## Ga2O3 with an amorphous structure, O atom (bonded to 3 Ga at 1.88 to 1.90 Å), quenched structure 6, no defects
LAK on r2SCAN geometries results
remark: such values missed their lab check; a learned potential made the glass
¹⁷O QCC (C_Q): 4.28 MHz

## amorphous gallium-zinc oxide (2:1 Ga:Zn), O atom (bonded to 2 Ga and 1 Zn; 2.59 Å from the defect) at interstitial H (charge -1; as H on metal; nearest metals Ga at 1.6 Å, Ga at 2.5 Å, Ga at 2.9 Å, Ga at 3.0 Å and Ga at 3.2 Å)
LAK on r2SCAN geometries results
remark: such values missed their lab check; a learned potential made the glass; usually not the lowest form at this charge
¹⁷O QCC (C_Q): 4.63 MHz

## amorphous In-Ga oxide (In:Ga = 1:5), O atom (neighbours Ga at 1.80 Å (which has 4 O), Ga at 1.92 Å (5 O), In at 2.10 Å (5 O); 2.4 Å from the defect) at an O vacancy holding one H (charge -1; as H on metal; the missing O was bonded to 1 In and 2 Ga; nearest metals Ga at 1.6 Å, In at 1.7 Å, Ga at 2.2 Å, Ga at 3.3 Å and In at 3.4 Å)
LAK on r2SCAN geometries results
remark: such values missed their lab check; a learned potential made the glass; metals trap two of the electrons, and in HSE06 such forms are almost never as stable as charge +1; includes a lasting rearrangement of the glass
¹⁷O QCC (C_Q): 4.88 MHz
asymmetry η_Q of the quadrupole coupling tensor: 0.85

## amorphous InGaZnO_x (In/Ga/Zn molar ratio 1/3/6), O atom (bonded to 2 In and 1 Zn; 2.59 Å from the defect) at an O vacancy with one H 2.4 Å away (charge -1; as H on metal; the missing O was bonded to 2 In, 1 Ga and 1 Zn; the metals nearest to the vacant site are In at 1.7 Å, Ga at 1.9 Å, Zn at 2.3 Å, In at 2.6 Å and Zn at 3.4 Å)
LAK on r2SCAN geometries results
remark: such values missed their lab check; a learned potential made the glass; it may ionize in a larger cell; metals trap two of the electrons, and in HSE06 such forms are almost never as stable as charge +1
¹⁷O QCC (C_Q): 3.84 MHz